Na$_{4}$La$_{3}$ScTe$_{8}$ (space group R$\bar{3}$m, rhombohedral)
functional: r2SCAN+rVV10
mean energy of the filled tellurium 5s states measured from the valence band edge: -9.91 eV
occupation n_5p per Te atom: 4.8
mean energy of the filled tellurium 5p states measured from the valence band edge: -1.50 eV

Ti$_{2}$Ta$_{3}$W$_{2}$ (space group C2/m, monoclinic)
functional: r2SCAN
volume-normalized absorption cross section of a small nanosphere in water (400–700 nm): 14 μm²/μm³
volume-normalized absorption cross section of a small nanosphere in water (700–1350 nm): 4.7 μm²/μm³

Fr2ZnBr4 (space group P21/m)
functional: r2SCAN+rVV10
average Bader charge of Fr: 0.86 e
average Bader charge of Zn: 1.00 e
average Bader charge of Br: -0.68 e

Cs2ReClF5 (space group I4mm)
functional: r2SCAN
Neel temperature: 2.4 K
mean-field critical temperature: 3.2 K
Curie-Weiss temperature θ$_{CW}$: -3.4 K
magnon bandwidth: 0.55 meV
largest spin-wave velocity: 0.36 km s⁻¹
lowest magnon velocity: 0.29 km s⁻¹